Simulation summary

InGaZnO4 with an amorphous structure, O atom (bonded to 1 In, 1 Ga and 2 Zn; 2.64 Å from the defect) at an O vacancy holding two H (charge 0; as two H on metals; the missing O was bonded to 1 Ga and 3 Zn; nearest metals Zn at 1.7 Å, Zn at 1.9 Å, Zn at 2.5 Å, Ga at 3.1 Å and In at 3.4 Å) | r2SCAN (remark: not checked against measurements; a learned potential made the glass; with the core hole its sign may differ) | initial-state O 1s binding-energy shift (relative to its element's mean in the defect-free film): 0.73 eV | initial-state O 1s binding-energy shift (relative to the same atom without the defect): 0.02 eV